Simulation summary

crystal	space group	method	energy of mixing from BeCu2Cl4 and BeCu2Br4 in the I-42m structure [meV/atom]
BeCu2Br2Cl2	Fmm2, #42	BEEF-vdW	1.954